Simulation summary

When Cr3V3Si2 (R32) is calculated with r2SCAN, the rigidity modulus is 151 GPa, the Young's modulus of elasticity is 375 GPa, the Poisson's ratio is 0.24, the mass per unit volume is 6.35 g cm⁻³, the bulk modulus of elasticity is 239 GPa and the universal elastic anisotropy (A_U) is 0.05.
When GaCuPtPd (Pmmm) is calculated with r2SCAN, the rigidity modulus is 73.4 GPa, the Young's modulus of elasticity is 195 GPa, the Poisson's ratio is 0.33, the mass per unit volume is 13 g cm⁻³, the bulk modulus of elasticity is 192 GPa and the universal elastic anisotropy (A_U) is 0.42.
When Al4FeMg (Pmma) is calculated with r2SCAN, the rigidity modulus is 48.4 GPa, the Young's modulus of elasticity is 121 GPa, the Poisson's ratio is 0.25, the mass per unit volume is 3.25 g cm⁻³, the bulk modulus of elasticity is 76.1 GPa and the universal elastic anisotropy (A_U) is 3.7.
We ran r2SCAN on Hf2CoCu (P4/mmm) and found that its rigidity modulus is 63.5 GPa, its Young's modulus of elasticity is 166 GPa, its Poisson's ratio is 0.31, its mass per unit volume is 12.2 g cm⁻³, its bulk modulus of elasticity is 142 GPa and its universal elastic anisotropy (A_U) is 0.18.
When TaHfB4 (Immm) is calculated with r2SCAN, the rigidity modulus is 233 GPa, the Young's modulus of elasticity is 549 GPa, the Poisson's ratio is 0.18, the mass per unit volume is 11.8 g cm⁻³, the bulk modulus of elasticity is 285 GPa and the universal elastic anisotropy (A_U) is 0.21.
When AuIr2Sc3 (P4/mmm) is calculated with r2SCAN, the rigidity modulus is 63.7 GPa, the Young's modulus of elasticity is 168 GPa, the Poisson's ratio is 0.32, the mass per unit volume is 11.3 g cm⁻³, the bulk modulus of elasticity is 151 GPa and the universal elastic anisotropy (A_U) is 0.15.
We ran r²SCAN+rVV10 on IrCa2B (R3m) and found that its rigidity modulus is 19.3 GPa, its Young's modulus of elasticity is 52.2 GPa, its Poisson's ratio is 0.35, its mass per unit volume is 5.26 g cm⁻³, its bulk modulus of elasticity is 56.0 GPa and its universal elastic anisotropy (A_U) is 4.4.
When RhRuZrHf (F-43m) is calculated with r2SCAN, the rigidity modulus is 41.6 GPa, the Young's modulus of elasticity is 116 GPa, the Poisson's ratio is 0.40, the mass per unit volume is 11.4 g cm⁻³, the bulk modulus of elasticity is 190 GPa and the universal elastic anisotropy (A_U) is 1.6.
When Ta2MgB6 (P6/mmm) is calculated with r2SCAN, the rigidity modulus is 242 GPa, the Young's modulus of elasticity is 557 GPa, the Poisson's ratio is 0.15, the mass per unit volume is 9.17 g cm⁻³, the bulk modulus of elasticity is 263 GPa and the universal elastic anisotropy (A_U) is 0.10.
We ran r2SCAN on AuSrTeO6 (C2) and found that its rigidity modulus is 40.8 GPa, its Young's modulus of elasticity is 107 GPa, its Poisson's ratio is 0.31, its mass per unit volume is 6.38 g cm⁻³, its bulk modulus of elasticity is 85.6 GPa and its universal elastic anisotropy (A_U) is 0.74.
When Ag4Mg3Sc (P4/mmm) is calculated with r2SCAN, the rigidity modulus is 33.1 GPa, the Young's modulus of elasticity is 86.3 GPa, the Poisson's ratio is 0.31, the mass per unit volume is 6.14 g cm⁻³, the bulk modulus of elasticity is 74.0 GPa and the universal elastic anisotropy (A_U) is 1.8.
When GaZn2Sc2 (Cmmm) is calculated with r2SCAN, the rigidity modulus is 49.9 GPa, the Young's modulus of elasticity is 125 GPa, the Poisson's ratio is 0.25, the mass per unit volume is 5.46 g cm⁻³, the bulk modulus of elasticity is 83.1 GPa and the universal elastic anisotropy (A_U) is 0.31.